Calculated properties

cubic Cs2SeBr6 [Fm-3m, no. 225], uniaxial [111] strain of +2.4% | PBE | strain energy per atom: 0.724 meV per atom | uniaxial stress σ (positive in tension): 0.268 GPa
monoclinic ordered Ga2.5Al0.5NP2 [Cm, no. 8], uniaxial [010] strain of -2% | MACE-MPA-0 (machine-learned potential) | strain energy per atom: 2.314 meV per atom | uniaxial stress σ (positive in tension): -2.088 GPa
monoclinic Pb3SSe2 [C2/m, no. 12], +3.6% isotropic strain within the (001) plane | r2SCAN+rVV10 | strain energy per atom: 16.50 meV per atom | avg. in-plane stress (+ = tension): 2.536 GPa
orthorhombic Al3As2Sb [Imm2, no. 44], uniaxial [010] strain of -1% | PBEsol | strain energy per atom: 0.766 meV per atom | uniaxial stress σ (positive in tension): -0.962 GPa
trigonal GeBiSb3Te7 [P3m1, no. 156], under uniaxial strain of -2.4% in the [1-100] direction, other dimensions fixed | rev-vdW-DF2 | strain energy per atom: 5.296 meV per atom | uniaxial stress σ (positive in tension): -2.100 GPa
orthorhombic AlBN2 [Pmc2_1, no. 26], uniaxial [100] strain of +3% | CHGNet 0.3.0+D3(BJ) (machine-learned potential) | strain energy per atom: 6.535 meV per atom | uniaxial stress σ (positive in tension): 7.918 GPa
orthorhombic intermetallic Pt3Zn3Sn2 [Pmm2, no. 25], uniaxial [100] strain of -0.8% | PET-OMat-S (machine-learned potential) | strain energy per atom: 0.259 meV per atom | uniaxial stress σ (positive in tension): -0.591 GPa
LaMn2Si2 [I4/mmm], +3% uniaxial strain along [110] | MACE-MPA-0 (machine-learned potential) | strain energy per atom: 6.667 meV per atom | uniaxial stress σ (positive in tension): 3.929 GPa
monoclinic ordered MoS1.5Se0.5 [P2_1/m, no. 11], -2.4% isotropic strain within the (001) plane | LDA | strain energy per atom: 18.98 meV per atom | avg. in-plane stress (+ = tension): -7.435 GPa
wurtzite BAs, +2% (0001) biaxial strain, out-of-plane dimension fixed | GFN1-xTB (tight binding) | strain energy per atom: 13.06 meV per atom | avg. in-plane stress (+ = tension): 7.607 GPa
NaNbN2 [R-3m], +1% uniaxial strain along [1-100] | optB88-vdW | strain energy per atom: 1.363 meV per atom | uniaxial stress σ (positive in tension): 3.590 GPa
CuPt-ordered GaAlAs2 [R3m], -1.5% uniaxial strain along [1-100] | PBE | strain energy per atom: 1.782 meV per atom | uniaxial stress σ (positive in tension): -1.571 GPa
w-BN [P63mc], +1% uniaxial strain along [11-20] | PBEsol | strain energy per atom: 1.595 meV per atom | uniaxial stress σ (positive in tension): 9.020 GPa
rhombohedral ordered Ge0.75Si0.25O2 [R-3, no. 148], -1% isotropic strain within the (10-10) plane | PET-MAD-S 1.6 (machine-learned potential) | strain energy per atom: 3.192 meV per atom | avg. in-plane stress (+ = tension): -6.308 GPa
monoclinic Ga6AsSb5 [Cm, no. 8], +1% isotropic strain within the (001) plane | PBEsol | strain energy per atom: 1.709 meV per atom | avg. in-plane stress (+ = tension): 1.094 GPa
LaPt5 [P6/mmm], +3.6% shear strain between [1-100] and [11-20] | PET-OMAD-S (machine-learned potential) | strain energy per atom: 4.347 meV per atom | tangential stress: 2.137 GPa